DFT results

compound, case, method, remark, result
amorphous SiO2 with 4.1 OH/nm², "reaction [C7H17NO2Si]H* + MoCl5 → [C7H17NO2Si]MoCl4* + HCl at a full inhibitor layer of (3-aminopropyl)triethoxysilane (bound by APTES + H* → SiC7H18NO2* + C2H6O; 1.4 per nm²), 1.45 nm² slab cell, gas phase at 10 Pa", transition-state theory on optB88-vdW//r2SCAN+rVV10, not checked against measurements; an unconfirmed saddle; one patch of a glass that a learned potential made; the slab has a lower form; with estimated vibrations, "Arrhenius activation energy referenced to the adsorbed state at 400 °C 0.43 eV; log10 k_fwd (k_fwd in s⁻¹, adsorbed reactant) at 400 °C 9.6; log10 of the backward rate constant (s⁻¹) at 400 °C 8.9; log10 of the reactive uptake coefficient at 400 °C -1.5"
clean Cu(111) surface, "reaction Hf(NEtMe)4 → C12H31HfN4* + H* (by C-H scission; Hf(NEtMe)4 = tetrakis(ethylmethylamido)hafnium) at a full inhibitor layer of pyridine (bound by pyridine → C5H4N* + ½ H2; 4.7 per nm²), 1.48 nm² slab cell, gas phase at 10 Pa", transition-state theory on rev-vdW-DF2//r2SCAN+rVV10, "not checked against measurements; a higher saddle may lie on the way; the inhibitors move aside, over an unknown barrier; with estimated vibrations", "Arrhenius activation energy referenced to the adsorbed state at 250 °C 2.71 eV; log10 k_fwd (k_fwd in s⁻¹, adsorbed reactant) at 250 °C -13.7; log10 of the backward rate constant (s⁻¹) at 250 °C 9.1; log10 of the reactive uptake coefficient at 250 °C -29.1"